Computed values

CCl⁺ formation from gas-phase ClCO (e⁻ + ClCO → CCl⁺ + O + 2e⁻); ωB97M-V//ωB97X-D3(BJ) (remark: not checked against measurements); thermochemical threshold at 0 K 16.03 eV
the gas-phase dissociative ionization e⁻ + Si2H5Cl → SiH2ClSiH2⁺ (rearranged) + H + 2 e⁻, parent molecule: chlorodisilane; CCSD(T)//ωB97X-D3(BJ) (remark: not checked against measurements); thermochemical threshold at 0 K 11.03 eV
ion-pair production in the gas phase (e + CF3CHO → CF3CO⁺ + H⁻ + e), parent molecule: trifluoroacetaldehyde; ωB97M-V//ωB97X-D3(BJ) (remark: not checked against measurements); thermochemical threshold at 0 K 11.68 eV
the gas-phase dissociative electron attachment e⁻ + IrH(CO)3 → IrH(CO)2⁻ + CO; CCSD(T)//ωB97X-D3(BJ) (remark: not checked against measurements); thermochemical threshold at 0 K 0.19 eV
gas-phase dissociative ionization e⁻ + Ru(MeCp)(dmpd) → Ru(MeCp)⁺ + dmpd + 2 e⁻, dmpd: 2,4-dimethylpentadienyl; r²SCAN-D4//ωB97X-D3(BJ) (remark: not checked against measurements); thermochemical threshold at 0 K 10.63 eV
gas-phase dipolar dissociation e⁻ + CH3CF3 → CF3⁻ + CH3⁺ + e⁻, parent molecule: 1,1,1-trifluoroethane; CCSD(T)//ωB97X-D3(BJ) (remark: not checked against measurements); thermochemical threshold at 0 K 12.42 eV
gas-phase dissociative ionization e⁻ + SnMe(NMe2)3 → Sn(NMe2)3 + CH3⁺ + 2 e⁻; ωB97M-V//ωB97X-D3(BJ) (remark: not checked against measurements); thermochemical threshold at 0 K 12.46 eV
the gas-phase dissociative electron attachment e⁻ + Te(NH2)(NEtMe) → Te(NEtMe)⁻ + NH2; PBE0-D3(BJ)//ωB97X-D3(BJ) (remark: not checked against measurements); thermochemical threshold at 0 K 0.57 eV
gas-phase ion-pair formation e⁻ + Si(nPr)F2 → Si(nPr)F⁺ + F⁻ + e⁻; ωB97M-V//ωB97X-D3(BJ) (remark: not checked against measurements); thermochemical threshold at 0 K 9.99 eV
dissociative electron attachment to gas-phase ICl3 yielding ICl2⁻ + Cl; CCSD(T)//ωB97X-D3(BJ) (remark: not checked against measurements); thermochemical threshold at 0 K -2.85 eV
dissociative electron attachment to gas-phase TiH2F yielding TiH2⁻ + F; r²SCAN-D4//ωB97X-D3(BJ) (remark: not checked against measurements; a ground state's spin is unsure); thermochemical threshold at 0 K 5.70 eV
OH⁺ + Ta(OH)3 + 2e⁻ fragmentation channel of gas-phase Ta(OH)4 under electron impact; B2GP-PLYP-D3(BJ)//ωB97X-D3(BJ) (remark: not checked against measurements); thermochemical threshold at 0 K 17.34 eV
gas-phase ion-pair process e⁻ + Rh(NH2)(OAc)2 → Rh(NH2)(OAc)⁺ + OAc⁻ + e⁻; ωB97M-V//ωB97X-D3(BJ) (remark: not checked against measurements); thermochemical threshold at 0 K 7.93 eV
gas-phase dissociative ionization e⁻ + RuCpCl(CO)2 → RuCl(CO)2 + Cp⁺ + 2 e⁻; r²SCAN-D4//ωB97X-D3(BJ) (remark: not checked against measurements); thermochemical threshold at 0 K 11.43 eV
the gas-phase dissociative ionization e⁻ + AlCl(OEt) → Al(OEt) + Cl⁺ + 2 e⁻; ωB97M-V//ωB97X-D3(BJ) (remark: not checked against measurements); thermochemical threshold at 0 K 15.81 eV
the gas-phase dissociative ionization e⁻ + GaBr3(C2H4) → GaBr2(C2H4)⁺ + Br + 2 e⁻; ωB97M-V//ωB97X-D3(BJ) (remark: not checked against measurements); thermochemical threshold at 0 K 10.38 eV
the gas-phase dissociative ionization e⁻ + SnMe2I2 → SnMeI2 + CH3⁺ + 2 e⁻; PBE0-D3(BJ)//ωB97X-D3(BJ) (remark: not checked against measurements); thermochemical threshold at 0 K 12.67 eV
the gas-phase dissociative electron attachment e⁻ + Ru(C2H4)(CO) → Ru(C2H4)⁻ + CO; ωB97M-V//ωB97X-D3(BJ) (remark: not checked against measurements; a ground state's spin is unsure; spin-contaminated); thermochemical threshold at 0 K 1.27 eV
ion-pair production in the gas phase (e + AlCl2(OH) → AlCl(OH)⁺ + Cl⁻ + e); PBE0-D3(BJ)//ωB97X-D3(BJ) (remark: not checked against measurements); thermochemical threshold at 0 K 9.04 eV
gas-phase dissociative electron attachment e⁻ + TaMeCl3 → TaCl3 + CH3⁻; PBE0-D3(BJ)//ωB97X-D3(BJ) (remark: not checked against measurements; a ground state's spin is unsure); thermochemical threshold at 0 K 2.95 eV
gas-phase dissociative ionization e⁻ + GeMe2Et → GeMe2 + C2H5⁺ + 2 e⁻; CCSD(T)//ωB97X-D3(BJ) (remark: not checked against measurements; a structure keeps a stray imaginary mode); thermochemical threshold at 0 K 10.01 eV
gas-phase dissociative ionization e⁻ + Hacac → CH3C(CH)OH⁺ (rearranged) + CH3CO + 2 e⁻, parent molecule: acetylacetone (enol); B2GP-PLYP-D3(BJ)//ωB97X-D3(BJ) (remark: this method's mean absolute error is over its lab check's limit); thermochemical threshold at 0 K 11.76 eV
the gas-phase dissociative electron attachment e⁻ + MoO2Cl2(OMe2) → MoOCl2(OMe2)⁻ (as loosely held pieces) + O; r²SCAN-D4//ωB97X-D3(BJ) (remark: not checked against measurements); thermochemical threshold at 0 K 4.72 eV
ion-pair production in the gas phase (e + HfCl3I → HfCl3⁺ + I⁻ + e); ωB97M-V//ωB97X-D3(BJ) (remark: not checked against measurements); thermochemical threshold at 0 K 8.45 eV